{"formula": "Cs2AgBiI2Br4", "sg": "I4/mmm", "xc": "MS2", "remark": "doubtful: it includes the strain energy of another functional's geometry", "energy of mixing from Cs2AgBiBr6 and Cs2AgBiI6 in the Fm-3m structure [meV/atom]": 6.956}